DFT results

Q: What does DD-RSH-CAM give for neutral Ne at an interstitial site in K2HSBr (P21/m) (40-atom simulation cell)?
A: The computed max. energy gap near EF is 6.566 eV and the computed highest occupied to lowest unoccupied eigenvalue gap is 6.566 eV.

Q: What does HSE12 give for a Be-for-B substitution (site 2 of 2) in Ba5B4O10F2 (C2/c) (1 of 8 replaced) (remark: doubtful)?
A: The computed max. energy gap near EF is 3.533 eV.